crystal; space group; system; functional; result
PtGe6S2Se5; C2/m; at 1 GPa; DFT-PBEsol; "distance from germanium to the furthest atom in its first coordination sphere 2.962 Å; volumetric strain -2.121 %"
NaCdI3; R-3; -; hybrid DFT (HSE06); calculated E_g^dir 3.410 eV